crystal, symmetry, case, functional, remark, result
perovskite SrTiO3 with 4 Ca for Sr in 8 formula units, -, "one quasi-random cell, stress-free, space group Pmm2, pseudocubic axes a ≤ b ≤ c", r²SCAN+rVV10, not checked against measurements, lattice parameter a 3.840 Å; lattice parameter b 3.849 Å; c-axis lattice constant 3.914 Å; Vf.u. 57.85 Å^3
gaseous tetrakis(tert-butoxo)tin (Sn(OtBu)4), -, "Sn atom (bonded to 4 O), isolated molecule", r²SCAN ΔSCF on r²SCAN+rVV10 geometries, "its calibration, in a metal, may not carry over", "Sn 3d5/2 ionization potential (IP, relative to vacuum, aligned to one experimental line) 492.20 eV"
I loss from cyclic C(CH₂CH₃)(SiI)CHCHCHCH* to cyclic C(CH₂CH₃)(Si)CHCHCHCH* and adsorbed I on Si-terminated CoSi₂(111), -, -, RPBE//rev-vdW-DF2, the saddle has no imaginary mode on a rigid slab; an earlier saddle may be higher, activation energy from the adsorbed reactant 0.16 eV
dried a-SiO₂ slab with a free OH coverage of 1.4 nm⁻² and strained Si exposed at the surface, -, "Cl atom (in BCl2; bonded to B; one of 2 alike) of reacted BCl3 (split into BCl2 (on O) and Cl (on Si)), coverage 0.69 per nm²", PBEsol ΔSCF on r²SCAN+rVV10 geometries, "its lab check passed, but had no case like this; one small patch, and a learned potential made the glass; the surface is metastable, as it has a lower form; other products may be lower", "Cl 2p3/2 BE (vs. E_vac of the adsorbate-free surface, one-point calibration to experiment) 206.00 eV"
bare TiN(100), -, "ordered monolayer of the phosphonic acid C4H11O3P (R-PO(OH)2 → RPO3* + H2, R = butyl), 3.74 molecules per nm², 1 per cell", rev-vdW-DF2, -, "gauche defect count of the molecular tails 0 per cell; average number of bonds between adsorbate and surface, Nb 3 per molecule; mean bond length between adsorbate O and surface Ti 1.99 Å"
gaseous WOBr⁺, -, "triplet, cation of: bromooxotungsten", r²SCAN-D4//ωB97X-D3(BJ), "the singlet is spin-contaminated, so the true gap is probably about twice this", Eel(S = 0) − Eel(S = 1) 0.22 eV
Cl on O's site in amorphous In-Zn oxide (In:Zn = 1:1), -, "at an O site originally bonded to Zn at 1.95 Å, In at 2.05 Å, In at 2.11 Å, Fermi level at the conduction band minimum, against ½Cl2 and ½O2", HSE06 (relaxed in HSE06), a learned potential made the glass; not checked against measurements; one site in one model; includes a lasting rearrangement of the glass, formation energy at charge +1 1.32 eV; formation energy at charge -1 3.49 eV
gas-phase ion-pair formation e⁻ + GaF3(OMe2) → GaF3⁻ + Me2O⁺ + e⁻, -, -, ωB97M-V//ωB97X-D3(BJ), not checked against measurements, thermodynamic threshold (T = 0 K) 9.17 eV
formation of Pt(CH₃)(CO)₂* and CH₄* from Pt(CH₃)₂(CO)₂* and H* on the Si-terminated (011) facet of PtSi (unit cell with b < a < c), -, -, rev-vdW-DF2, this method puts whole depositions too far uphill, "surface reaction energy ΔE, each adsorbate in its own cell -0.35 eV"
amorphous form of InGaZnO₄, -, "Zn atom (bonded to 4 O; 2.91 Å from the defect) at interstitial H (charge -1; as H on metal; nearest metals Ga at 1.6 Å, Ga at 2.6 Å, In at 2.7 Å, Zn at 2.9 Å and Ga at 3.0 Å)", r2SCAN, such values missed their lab check; a learned potential made the glass; usually not the lowest form at this charge, nuclear quadrupole coupling constant C_Q of ⁶⁷Zn -21.7 MHz; EFG asymmetry parameter η 0.81
W(110) (clean surface), -, "tetrakis(dimethylamido)hafnium adsorbed on a full inhibitor layer of (dimethylamino)trimethylsilane (bound by SiMe3(NMe2) → SiC5H14N* + ½ H2; 2.0 per nm²), 1.48 nm² cell", optB88-vdW//r²SCAN+rVV10, not checked against measurements, "molecular E_ads, negative for exothermic adsorption -0.89 eV"
monoclinic ZrO2, P21/c, "Ru on Zr's site, net spin 1 μB at charge -3 and 0 μB at charge -4, in a metastable form at charge -3", HISS, one charge is never the lowest (negative U); a lower electronic state was found; such values missed their lab check, "vertical optical ionization energy, electron to the conduction band, initial charge state -4 2.44 eV"